Simulation summary

ZrPt<sub>2</sub>S<sub>2</sub>Se<sub>4</sub> (#8), sheet, 1 layer thick by TASK (remark: doubtful) → electron affinity 4.6 eV
corundum-type Ti<sub>2</sub>O<sub>3</sub> (11-20) (#167), 7.6 Å thick by PBEsol → surface energy 1.4 J/m²
Sr<sub>2</sub>Au<sub>4</sub>Ga<sub>3</sub>Al (#21), In substituting for Au (site 3 of 3), substitution level 1/12 by HSE06 → substitution energy 0.8 eV
PtNi<sub>3</sub> (#166) by HSE06 → density of states within about 0.2 eV of the Fermi level 0.297 states/eV per atom, spin polarisation near the Fermi level -17.68 %, largest spin moment on one atom 1.103 μB
AgCuAl<sub>2</sub>Se<sub>4</sub> (100) (#121), 11.2 Å thick by HISS+SOC → calculated smallest direct gap 1.855 eV
Fe<sub>3</sub>Co<sub>2</sub> (001) (#139), 14.1 Å thick by PBEsol → density of states within about 0.2 eV of the Fermi level 0.908 states/eV per atom, spin polarisation near the Fermi level -63.82 %, largest spin moment on one atom 2.878 μB
TiNbCAs (#187) by r²SCAN → density of states within about 0.2 eV of the Fermi level 0.282 states/eV per atom
Mg4La2PtCu (Amm2), neutral La vacancy (next to 10 Mg and 3 Pt), 32-atom cell, from the pure elements by PBEsol → formation energy 2.5 eV
TaAlSi (0001) (#153), 11.2 Å thick by MS-B86bl → density of states within about 0.2 eV of the Fermi level 0.487 states/eV per atom
In<sub>2</sub>Al<sub>3</sub>P<sub>4</sub>Sb (010) (#8), 8.2 Å thick by HSE06 → calculated band gap 1.9 eV
Nb<sub>3</sub>Mo<sub>3</sub>CN<sub>5</sub> (#156), neutral antisite C on the N sublattice (site 5 of 5), 48-site supercell by HSE06 → density of states within about 0.4 eV of the Fermi level 0.345 states/eV per atom
Sc<sub>2</sub>AsSb (#123), Bi substituting for As, substitution level 1/8 by optB86b-vdW (remark: doubtful: it includes the strain energy of another functional's geometry) → substitution energy 1.1 eV
Sc6Te2Se (C2/m) by r²SCAN → volume 23 Å³ per atom
Mo<sub>2</sub>AsS<sub>2</sub> (#11) by HISS → calculated band gap 0.0 eV
C15 NbCo<sub>2</sub> (#227), Sb substituting for Co, 6.25% Sb-doped by r²SCAN → lattice constant a 6.753 Å, mean distance from the doped site to its 6 nearest neighbours 2.476 Å, change in volume per atom 3.596 %
MnB<sub>2</sub>TiO<sub>6</sub> (#148), Al substituting for B, 25% Al-doped by r2SCANh → calculated widest gap near the Fermi level 2.737 eV, calculated gap between filled and empty levels 2.737 eV, net spin moment of the cell 10 μB, largest spin moment on one atom 4.446 μB
Ti<sub>2</sub>Se<sub>3</sub> (#148), Sn substituting for Ti (site 3 of 3), 6.25% Sn-doped by mBEEF → density of states within about 0.4 eV of the Fermi level 0.625 states/eV per atom
TiAl3-type VPt<sub>3</sub> (100), 5.8 Å thick by PBEsol → work function 5.1 eV
Ni<sub>9</sub>ZnSi<sub>2</sub> (#123), neutral antisite Ni on the Si sublattice, 48 atoms per supercell, pure elements as reference by PBEsol → formation energy 2.4 eV
AuCu<sub>2</sub>Zn, (100) film, approx. thickness 8 Å, Ag instead of the outermost Au by SG4 → work function 4.3 eV
Au<sub>2</sub>Sn<sub>2</sub>Sb (010) (#36), 6.3 Å thick by PET-OMAD-S (machine-learned potential) → surface energy 0.5 J/m²
rock-salt YSb (001) (#225), 18.4 Å thick by r²SCAN → density of states within about 0.2 eV of the Fermi level 0.078 states/eV per atom
CuAu-type NbIr, Ti substituting for Nb, substitution level 1/16 by r²SCAN → lattice constant a 2.865 Å, lattice constant c 3.848 Å, mean distance from the doped site to its 12 nearest neighbours 2.810 Å, change in volume per atom -0.306 %
PdSnTeSe<sub>3</sub> (#4) by PBEsol → density 6.553 g/cm³, mean distance to the nearest neighbour 2.540 Å, lattice constant a 6.408 Å, lattice constant b 6.076 Å, lattice constant c 7.676 Å, β of the conventional cell 90.26 °